First-principles data

Formula  Case  Theory  Remark  Result
Zr-site co-substituted SrZrO3 perovskite (1 Sc + 1 Ta, 8-f.u. cell)  lowest-energy arrangement identified, zero stress, space group P-1  r2SCAN+rVV10  not checked against measurements  effective number of nearest neighbors around Zr 6; maximum Zr displacement from the ideal position 0.00 Å; mean bond distance around Ta 1.996 Å; length of the shortest bond to any tantalum atom 1.975 Å; effective number of nearest neighbors around Ta 6; maximum Ta displacement from the ideal position 0.00 Å
perovskite BaZrO3 with 1 substitutional W_Zr and 1 V_Ba in 8 formula units  lowest-energy arrangement identified, zero stress, space group R3m  r2SCAN+rVV10  not checked against measurements  effective number of nearest neighbors around Zr 5.8; maximum Zr displacement from the ideal position 0.12 Å; mean bond distance around W 1.934 Å; length of the shortest bond to any tungsten atom 1.906 Å; effective number of nearest neighbors around W 6; maximum W displacement from the ideal position 0.07 Å
NaCl-type MgO supercell (16 f.u.) with 1 Zr substituting for Mg and 1 Mg vacancy  lowest-energy arrangement identified, zero stress, space group I4/mmm  r2SCAN+rVV10  not checked against measurements  effective number of nearest neighbors around Zr 6; maximum Zr displacement from the ideal position 0.00 Å; maximum O displacement from the ideal position 0.13 Å